Task: estimate the LAK on r²SCAN geometries result for a Ga atom (neighbours O at 1.80, 1.84, 1.87 and 1.90 Å; nearest metal Zn at 2.69 Å; 2.67 Å from the defect) at an O vacancy holding two H (charge +1; as two H on metals; the missing O was bonded to 2 Ga and 1 Zn; nearest metals Ga at 1.7 Å, Zn at 1.8 Å, Ga at 2.9 Å, Zn at 3.5 Å and Zn at 3.5 Å) in a-GaZnO (Ga:Zn = 1:5) (remark: a learned potential made the glass; the isotropic part lacks core polarization; this form is never the stable one in HSE06).
Answer: A_iso(⁶⁹Ga) -35.5 MHz, smallest-magnitude principal value of the ⁶⁹Ga hyperfine tensor -35.1 MHz, intermediate-magnitude principal component of the gallium-69 hyperfine interaction -35.2 MHz and largest-magnitude principal value of the ⁶⁹Ga hyperfine tensor -36.2 MHz

Q: What does r²SCAN give for a Ga atom (neighbours O at 1.83, 1.84 and 1.85 Å; H at 1.86 Å; nearest metal Ga at 2.92 Å; 1.81 Å from the defect) at an O vacancy holding one H (charge 0; as H on metal; the missing O was bonded to 3 Ga; nearest metals Ga at 1.8 Å, Ga at 1.9 Å, Ga at 2.3 Å, Ga at 2.9 Å and Ga at 3.3 Å) in a-GaZnO (Ga:Zn = 5:1) (remark: not checked against measurements; a learned potential made the glass; this method's Ga and In couplings were 30 to 70% too small in two measured radicals; the isotropic part lacks core polarization; this form is never the stable one in HSE06)?
A: The A_iso(⁶⁹Ga) is 610 MHz, the smallest-magnitude principal value of the ⁶⁹Ga hyperfine tensor is 568 MHz, the intermediate-magnitude principal component of the gallium-69 hyperfine interaction is 572 MHz and the largest-magnitude principal value of the ⁶⁹Ga hyperfine tensor is 689 MHz.

Q: What does LAK on r²SCAN geometries give for a Ga atom (neighbours O at 1.85, 1.85, 1.89 and 1.91 Å; nearest metal Ga at 2.99 Å; 4.38 Å from the defect) at an O vacancy (charge +1; the missing O was bonded to 3 Ga; nearest metals Ga at 1.8 Å, Ga at 1.9 Å, Ga at 2.6 Å, Ga at 3.1 Å and Ga at 3.5 Å) in amorphous Ga2O3 (remark: not checked against measurements; a learned potential made the glass; the isotropic part lacks core polarization; this form is never the stable one in HSE06)?
A: The A_iso(⁶⁹Ga) is 76.8 MHz, the smallest-magnitude principal value of the ⁶⁹Ga hyperfine tensor is 72.9 MHz, the intermediate-magnitude principal component of the gallium-69 hyperfine interaction is 73.4 MHz and the largest-magnitude principal value of the ⁶⁹Ga hyperfine tensor is 84.2 MHz.

Q: What does HSE06 on r²SCAN geometries give for a Ga atom (neighbours O at 1.84, 1.85, 1.85 and 1.90 Å; nearest metal Ga at 3.05 Å; 4.12 Å from the defect) at an O vacancy (charge +1; the missing O was bonded to 1 In, 1 Ga and 2 Zn; nearest metals Ga at 1.6 Å, Zn at 2.1 Å, In at 2.3 Å, Zn at 2.7 Å and Ga at 3.4 Å) in InGaZnO₄ (amorphous, quench rate = 270 K/ps) (remark: not checked against measurements; a learned potential made the glass; the structure isn't a minimum in HSE06; this method's Ga and In couplings were 30 to 70% too small in two measured radicals; the isotropic part lacks core polarization; this form is never the stable one in HSE06)?
A: The A_iso(⁶⁹Ga) is 58.3 MHz, the smallest-magnitude principal value of the ⁶⁹Ga hyperfine tensor is 53.9 MHz, the intermediate-magnitude principal component of the gallium-69 hyperfine interaction is 54.2 MHz and the largest-magnitude principal value of the ⁶⁹Ga hyperfine tensor is 67.0 MHz.

Q: What does LAK on r²SCAN geometries give for a Ga atom (neighbours O at 1.80, 1.85 and 1.86 Å; H at 1.63 Å; nearest metal Ga at 3.07 Å; 1.63 Å from the defect) at an O vacancy holding one H (charge 0; as H on metal; the missing O was bonded to 1 In and 2 Ga; nearest metals Ga at 1.9 Å, In at 1.9 Å, Ga at 2.1 Å, Ga at 3.1 Å and Ga at 3.6 Å) in amorphous multicomponent oxide with In, Ga and Zn cations in a mole ratio of 2:3:1 (remark: not checked against measurements; a learned potential made the glass; the isotropic part lacks core polarization; this form is never the stable one in HSE06)?
A: The A_iso(⁶⁹Ga) is 687 MHz, the smallest-magnitude principal value of the ⁶⁹Ga hyperfine tensor is 653 MHz, the intermediate-magnitude principal component of the gallium-69 hyperfine interaction is 654 MHz and the largest-magnitude principal value of the ⁶⁹Ga hyperfine tensor is 753 MHz.

Q: What does LAK on r²SCAN geometries give for a Ga atom (neighbours O at 1.87, 1.92, 1.96 and 2.07 Å; nearest metal Zn at 2.94 Å; 1.86 Å from the defect) with the most spin in its sphere at an O vacancy (charge +1; the missing O was bonded to 1 In, 2 Ga and 1 Zn; nearest metals Ga at 1.8 Å, Ga at 1.9 Å, In at 2.2 Å, Zn at 2.2 Å and In at 3.7 Å) in amorphous multicomponent oxide with In, Ga and Zn cations in a mole ratio of 2:1:1 (remark: not checked against measurements; a learned potential made the glass; the isotropic part lacks core polarization; this form is never the stable one in HSE06)?
A: The A_iso(⁶⁹Ga) is 598 MHz, the smallest-magnitude principal value of the ⁶⁹Ga hyperfine tensor is 559 MHz, the intermediate-magnitude principal component of the gallium-69 hyperfine interaction is 562 MHz and the largest-magnitude principal value of the ⁶⁹Ga hyperfine tensor is 674 MHz.

Task: estimate the HSE06 on r²SCAN geometries result for a Ga atom (neighbours O at 1.80, 1.85, 1.85 and 1.88 Å; nearest metal Zn at 2.94 Å; 2.54 Å from the defect) at interstitial H (charge 0; as H on metal; nearest metals Zn at 1.7 Å, Zn at 1.7 Å, Ga at 2.5 Å, Zn at 2.9 Å and In at 3.4 Å) in amorphous multicomponent oxide with In, Ga and Zn cations in a mole ratio of 1:3:6 (remark: a learned potential made the glass; the structure isn't a minimum in HSE06; this method's Ga and In couplings were 30 to 70% too small in two measured radicals; the isotropic part lacks core polarization; this form is never the stable one in HSE06).
Answer: A_iso(⁶⁹Ga) -29.2 MHz, smallest-magnitude principal value of the ⁶⁹Ga hyperfine tensor -28.6 MHz, intermediate-magnitude principal component of the gallium-69 hyperfine interaction -29.6 MHz and largest-magnitude principal value of the ⁶⁹Ga hyperfine tensor -29.6 MHz

Task: estimate the LAK on r²SCAN geometries result for a Ga atom (neighbours O at 1.82, 1.83 and 1.90 Å; nearest metal Ga at 3.15 Å; 1.87 Å from the defect) with the most spin in its sphere at an O vacancy (charge +1; the missing O was bonded to 3 Ga; nearest metals Ga at 1.9 Å, Ga at 2.1 Å, Ga at 2.3 Å, Ga at 3.3 Å and In at 3.4 Å) in a-InGaO (In:Ga = 1:1) (remark: not checked against measurements; a learned potential made the glass; the structure isn't a minimum in HSE06; it may ionize in a larger cell; the isotropic part lacks core polarization; this form is never the stable one in HSE06).
Answer: A_iso(⁶⁹Ga) 1696 MHz, smallest-magnitude principal value of the ⁶⁹Ga hyperfine tensor 1632 MHz, intermediate-magnitude principal component of the gallium-69 hyperfine interaction 1635 MHz and largest-magnitude principal value of the ⁶⁹Ga hyperfine tensor 1822 MHz